DFT results

With r2SCAN-D4//ωB97X-D3(BJ), we obtain for the gas-phase dissociative electron attachment e⁻ + HC3N → CHCC⁻ + N (parent molecule: cyanoacetylene) (remark: not checked against measurements; a ground state's spin is unsure) a thermochemical threshold E_th(0 K) of 6.06 eV.
Calculations on CH3C* dissociation into CH3* and C* on the Ru/Si-terminated (110) surface of CsCl-type RuSi with RPBE//rev-vdW-DF2 yield an intrinsic activation energy of the surface step, from the adsorbed reactant of 1.86 eV.
Calculations on the gas-phase dissociative ionization e⁻ + LaH(OMe)2 → La(OMe)2 + H⁺ + 2 e⁻ with ωB97M-V//ωB97X-D3(BJ) (remark: not checked against measurements) yield a thermochemical threshold E_th(0 K) of 16.34 eV.
With DFT-HSE06, we obtain for •Si≡(Ge,O,Si) dangling bond near the interface of the HfO2/SiO2/Si0.75Ge0.25(001) stack with the Si0.75Ge0.25 strained to Si (0.6 Å into the Si0.75Ge0.25 from interface 1, the upper (001) face of Si0.75Ge0.25 against SiO2, total charge +1, reaction: Si-H + H on an anion → bare Si + H2) (remark: one path at one site in one model; the reactants have a lower arrangement; this method missed its lab check) a forward energy barrier of 0.25 eV and a reaction energy of 0.00 eV.
Calculations on Bi at the In position (BiIn) in ordered In0.125Al0.875N in Cm (ordered alloy, chemical potentials referenced to the elemental phases) with r2SCAN with HSE06 band edges (remark: not checked against measurements) yield an E_form (E_F at midgap) of 3.69 eV and a stable charge state q at midgap E_F of 1 e.
With ωB97M-V//ωB97X-D3(BJ), we obtain for the gas-phase ion-pair formation e⁻ + HfF4(NMe3) → HfF3(NMe3)⁺ + F⁻ + e⁻ (remark: not checked against measurements) a thermochemical threshold E_th(0 K) of 9.05 eV.
With r2SCAN+rVV10, we obtain for an isolated slab with 6 metal-atom layers built from bulk P42/nmc HfO2 in the (101) orientation (Miller indices referred to a 3.6 × 3.6 × 5.2 Å cell, 2 H2O adsorbed per 45 Å² surface cell on each side) (remark: not checked against measurements; sensitive to the arrangement of H; the k-mesh can miss a band edge) an E_EA from the bulk CB edge on the high-vacuum-level side of the film of 2.33 eV and an electron affinity from the bulk CBM at the surface with the lower vacuum level of 2.25 eV.
With DFT-r2SCAN, we obtain for an O atom (bonded to 1 In, 1 Ga and 2 Zn; 3.22 Å from the defect) at an O vacancy (charge 0; the missing O was bonded to 2 In and 2 Ga; nearest metals In at 1.6 Å, Ga at 2.0 Å, Ga at 2.4 Å, In at 2.6 Å and Zn at 2.9 Å) in a-InGaZnO4 (remark: such values missed their lab check; a learned potential made the glass) a ¹⁷O quadrupolar coupling constant C_Q of 2.34 MHz and a η_Q of 0.69.
With ωB97M-V/SMD//B3LYP-D4, we obtain for OH⁻-induced splitting of Si(OH)3-OSi(OH)3 (SiO2 model cluster) at its Si–O bond under aqueous conditions (associative pathway, 6 additional explicit waters, etchant concentration 1 mol/L) (remark: this method missed its lab check) a ΔE_el(separated reactants → product complex) of -109.0 kJ/mol.
Calculations on an isolated system of one neutral gallium atom and one neutral lutetium atom (lowest-energy state found, classical scattering from the repulsive branch, as a function of c.m. collision energy) with scalar-relativistic r2SCAN (remark: not checked against measurements) yield a σ_MT(E = 100 eV) of 4.45 Å², a σ_MT(E = 300 eV) of 2.82 Å², a σ_MT(E = 1000 eV) of 1.61 Å² and a σ_MT(E = 3000 eV) of 0.906 Å².
With transition-state theory on optB88-vdW//r2SCAN+rVV10, we obtain for the reaction Ru(PhEt)(Et-chd) → Ru(PhEt)* + Et-chd (Ru(PhEt)(Et-chd) = (1-ethyl-1,4-cyclohexadiene)(ethylbenzene)ruthenium) on hydroxylated monoclinic ZrO2(-111), with 4.5 bridging OH per nm² (1.33 nm² cell, gas at 10 Pa) (remark: r2SCAN+rVV10 missed its lab check on sticking probabilities; a lower path may exist; a structure isn't fully relaxed; with estimated vibrations) an Arrhenius activation energy referenced to the adsorbed state at 250 °C of 2.16 eV, a log k (base 10, k in s⁻¹) for the surface reaction from the adsorbed state at 250 °C of -7.9, a log10(k_rev/s⁻¹) at 250 °C of -1.2 and a base-10 logarithm of the reactive sticking coefficient, 250 °C of -15.8.
Calculations on Al in the Σ = 5 (210) symmetric tilt boundary of fcc Rh, tilt axis [001] (substituted for Rh, areal solute concentration 1.24 atoms/nm²) with r2SCAN + Landauer transport (remark: this method missed its lab check on pure metals' clean boundaries; may not be converged) yield a solute-induced increase in specific grain boundary resistance of 0.074 fΩ m², an area-specific resistance of 0.383 fΩ m², an average reflection probability R of 47.5 % and an area-normalized Landauer conductance of 1.238 ×10¹⁵ S/m².
Calculations on the aqueous equilibrium [WO2F(OH)(H2O)2] ⇌ [WO2F(OH)2(H2O)]⁻ + H⁺ with r2SCAN-D4/SMD//B3LYP-D4 with 12 explicit outer waters (remark: the same calculation in ωB97M-V/SMD missed its lab check; the method's mean absolute error on like measurements is 2.6 log units) yield an ionisation constant pKa at 25 °C of -1.2.
With r2SCAN+rVV10, we obtain for the etch step XeF2(g) → F (on 3 Co) + XeF (on 2 Co) (XeF2 breaking its Xe-F bond) on bare Co(0001) (0.84 nm² cell) (remark: not checked against measurements; no saddle was found) an E_TS − E_IS of 0.00 eV.
Calculations on CH3C(CH2)C(CH3)CHO(a) → CH3C(CH)C(CH3)CHO(a) + H(a) on the Ru(10-15) facet with RPBE//rev-vdW-DF2 (remark: not checked against measurements) yield a ΔE_rxn (species adsorbed separately) of 0.72 eV.
Calculations on wurtzite AlN with 50% Sc on the cation sublattice ((0001) layer biaxially strained by -2%, one Al24Sc24N48 quasirandom cell, no configurational averaging) with r2SCAN+rVV10 yield an average Bader charge of Al of 2.49 e, an average Bader charge of Sc of 1.87 e and an average Bader charge of N of -2.18 e.